First-principles data

Task: estimate the PBEsol+SOC result for the (110) face of Co-Zn compound Co₃Zn (P4/mmm, no. 123) (3.6 Å film).
Answer: work function φ 4.55 eV

Q: What does r2SCAN+rVV10 give for phosphorus substituting for sulfur (site 4 of 8) in Mo₄S₈Se₂W (Cm, no. 8) (1 in 24)?
A: The calculated HOMO-LUMO energy gap ΔEHL is 0.000 eV.

Task: estimate the DFT-r2SCAN result for the (11-20) face of Tb-Ga compound TbGa₂ (P6/mmm, no. 191) (4.2 Å film) (remark: doubtful: the cell isn't fully relaxed).
Answer: density of electronic states g(E) within roughly 0.2 eV on either side of the Fermi level 1.494 states/eV per atom, spin polarization P close to the Fermi level -46.37 % and largest single-site spin moment (m_max) 6.030 μB

Q: What does MACE-MPA-0 (machine-learned potential) give for the Au-In-Bi compound AuInBi (P3m1, no. 156)?
A: The G_Hill is 12.08 GPa, the E_VRH is 33.69 GPa, the stiffness matrix element C11 is 67.89 GPa, the stiffness matrix element C12 is 43.21 GPa, the stiffness matrix element C13 is 47.87 GPa and the stiffness matrix element C33 is 66.12 GPa.

Q: What does DFT-r2SCAN give for B₂CNiRhY(100) (I-4m2, no. 119) (5.4 Å film)?
A: The calculated band gap Eg is 0.00 eV.

Task: estimate the CAM-B3LYP result for a neutral Pb vacancy in Pb2AlTaO6 (Fm-3m) (30-atom cell).
Answer: calculated HOMO-LUMO energy gap ΔEHL 4.410 eV

Task: estimate the DFT-r2SCAN result for the (110) surface of Sc2AsSb (P4/mmm) (16.9 Å film).
Answer: work function φ 4.44 eV

Q: What does DFT-PBEsol give for P substituting for O (site 6 of 8) in Al2TaNbO8 (Cm) (12.5% P)?
A: The net spin magnetic moment per cell is 1 μB and the largest single-site spin moment (m_max) is 0.313 μB.

Q: What does DFT-HSE06 give for the (101) face of Ta-Pt compound TaPt (P4/mmm, no. 123) (18.4 Å film)?
A: The density of electronic states g(E) within roughly 0.2 eV on either side of the Fermi level is 0.550 states/eV per atom.

Task: estimate the HSE12s result for the Sr-Pt-Zn compound SrPt₂Zn₃ (P6/mmm, no. 191).
Answer: density of electronic states g(E) within roughly 0.4 eV on either side of the Fermi level 0.322 states/eV per atom

Task: estimate the PET-OMat-S (machine-learned potential) result for the (11-20) surface of Sc4InC2S (P-6m2) (6.7 Å film).
Answer: γ_surf 1.31 J m⁻²

Q: What does rev-vdW-DF2 give for Mg₄ZrTiO₈ (magnesium zirconium titanium oxide) (P-1, no. 2)?
A: The calculated band gap Eg is 2.90 eV.

Q: What does GAM give for tantalum substituting for tungsten in triclinic CuO₄W (1 in 4) (remark: not the ground state; doubtful: it includes the strain energy of another functional's geometry)?
A: The energy of substitution is -0.62 eV.

Q: What does HISS give for Ni substituting for Fe in NbFeB4 (P6/mmm) (1 in 4)?
A: The density of electronic states g(E) within roughly 0.4 eV on either side of the Fermi level is 0.201 states/eV per atom.

Q: What does DFT-PBEsol give for Nb₄VC₅ (niobium vanadium carbide) (C2/m, no. 12)?
A: The ΔHf is -0.58 eV atom⁻¹.

Task: estimate the MS-PBEl result for CsRbGd₂Se₄ (cesium rubidium gadolinium selenide) (P2/m, no. 10).
Answer: net spin moment 1.75 Bohr magnetons per atom

Q: What does PBEsol+DMFT give for Ba₃TaTi₂O₉ (barium tantalum titanium oxide) (P-3m1, no. 164)?
A: The maximum dynamically screened moment of a d shell in the paramagnetic state is 0.207 μB, the instantaneous d-shell moment (maximum over sites) is 1.246 μB and the quasiparticle mass enhancement factor m*/mb is 1.340.

Q: What does DFT-r2SCAN give for Ge substituting for S (site 1 of 3) in 6H-ZnS (P63mc) (1 in 24)?
A: The energy of substitution is 4.48 eV.

Q: What does DFT-r2SCAN give for cadmium substituting for zinc (site 1 of 3) in Rh-Pd-Zn compound RhPd₄Zn₅ (P4/mmm, no. 123) (1 in 20)?
A: The density of electronic states g(E) within roughly 0.4 eV on either side of the Fermi level is 0.268 states/eV per atom.

Task: estimate the DD-RSH-CAM result for zinc substituting for indium in Al₃As₃InP (Pmm2, no. 25) (1 in 4) (remark: doubtful: the moment doesn't fit the electron count, so bands are partly filled on this k-mesh).
Answer: calculated largest energy gap near the Fermi level 1.428 eV, calculated HOMO-LUMO energy gap ΔEHL 0.000 eV, net spin magnetic moment per cell 0.736 μB and largest single-site spin moment (m_max) 0.115 μB

Task: estimate the DFT-r2SCAN result for Ta3Cr8Ga (P3m1).
Answer: lattice constant a 4.830 Å and lattice parameter c 7.943 Å

Task: estimate the PET-OMAD-S (machine-learned potential) result for the Ru-Ga-Al compound Ru₃Ga₂Al (Cmmm, no. 65).
Answer: ΔHf -0.42 eV atom⁻¹

Q: What does MACE-MPA-0 (machine-learned potential) give for Sr₂NiCu₃Si₂ (strontium nickel copper silicide) (P3m1, no. 156)?
A: The incompressibility is 62 GPa.

Task: estimate the MACE-MPA-0 (machine-learned potential) result for a neutral barium vacancy defect in BaCa₃Se₄ (barium calcium selenide) (P4/mmm, no. 123) (32-atom cell, from the pure elements).
Answer: defect formation enthalpy ΔHf 4.51 eV